* c-BN, carbon atom occupying a boron lattice site complexed with a boron monovacancy, charge 0, spin 1, about Cs symmetry, nucleus: B with 4 N at 1.51 to 1.58 Å, 1.51 Å from the atom with the most spin: r2SCAN on HSE06 geometries ¹¹B quadrupolar coupling constant CQ -0.56 MHz, spin density integrated over the atom's Voronoi cell -0.009 electrons
* Rh (Fm-3m), under [221] uniaxial tensile stress: r2SCAN meta-GGA (remark: past the first instability in r2SCAN) energy relative to the unstrained structure at 8.8% tensile strain 107.2 meV/atom, energy relative to the unstrained structure at 10% tensile strain 131.3 meV/atom, energy relative to the unstrained structure at 11.2% tensile strain 154.9 meV/atom, energy relative to the unstrained structure at 12.5% tensile strain 176.7 meV/atom